clean (-111) face of HfO2 in the monoclinic phase, surface O atom (bonded to 2 Hf, and to Co of the adsorbate; level with the adsorbate-free surface's top heavy atom) beside the adsorbed product of the step CCTBA → CO* + C11H10Co2O5* (CCTBA dissociates at its Co-C bond), surface concentration Γ = 0.76 nm⁻² by r2SCAN on r2SCAN+rVV10 geometries (remark: the product may have lower forms) => net Bader charge of the oxygen atom in the ground state -1.23 e, QTAIM charge of O in the presence of the core hole, including the hole's charge -0.77 e